Simulation summary

RPBE at r²SCAN's lattice run on HfO₂ (Pca2₁), Ti–H defect pair (Ti_{Hf}–Hᵢ), charge -2, C1 symmetry finished: interatomic distance d_H–Hf from the defect H, averaged over 2 adjacent Hf atoms = 1.955 Å
r²SCAN+rVV10 run on α-quartz SiO2(10-10) with 7.6 vicinal silanols per nm², etch step (*O)3SiF + HF(g) + NH3(g) → (*O)2SiF2 + *OH + NH3(g) (HF breaking the Si-O back bond, with NH3 as the proton's relay), 1.31 nm² cell (remark: the reference surface relaxed to a lower form) finished: length of the new silicon–fluorine bond in the reaction product = 1.60 Å, length of the new oxygen–hydrogen bond in the reaction product = 0.97 Å